First-principles data

r²SCAN run on Al4GeC4 (space group Pnnm) finished: net magnetic moment = 0.00 μB/atom
RPBE run on Cu3AsTe4 (space group I-42m), (102) facet (remark: on (102), next to Cu and Te) finished: barrier to splitting gaseous O2 in RPBE = 0.80 eV